Computed values

1. NaCaSbTe3 in Cm: HSE06 with spin-orbit coupling excess of the least direct gap over the band gap by HSE06 with spin-orbit coupling 0.32 eV, narrowing of HSE06's band gap by spin-orbit coupling 0.12 eV
2. HfZrO4 (HZO) in P2_1/c: r²SCAN energy of formation -3.76 eV per atom
3. La4MgNi in F-43m: GGA-PBEsol density 6.16 g/cm³, states at Fermi level 1.03 per eV per atom
4. AgBeAlTe3 in Cm: r²SCAN+rVV10 energy of formation -0.39 eV per atom
5. ZnSiN2 (zinc silicon nitride) in P-4m2: r²SCAN energy of formation -0.86 eV per atom
6. Ca2Ag2InV3O12(110) surface in Cc: r²SCAN (remark: may be polar) surface energy 0.75 J/m²
7. Al7Ta16NbO48 in Fmm2: r²SCAN (remark: the magnetic order is undecided) net moment 0.00 μB per atom
8. KAu in Pm-3m: HSE calculated band gap 0.00 eV